LAK on r2SCAN geometries gives an O atom (neighbours Ga at 1.87 Å (which has 4 O), Zn at 1.93 Å (4 O), In at 2.08 Å (5 O); 2.76 Å from the defect) at an O vacancy (charge +2; the missing O was bonded to 2 In and 1 Zn; nearest metals Zn at 2.0 Å, In at 2.1 Å, In at 2.3 Å, Zn at 2.7 Å and Zn at 3.1 Å) in amorphous InGaZnO4 (remark: such values missed their lab check; a learned potential made the glass) a ¹⁷O quadrupole coupling constant (C_Q) of 6.06 MHz and an EFG asymmetry parameter η of 0.54.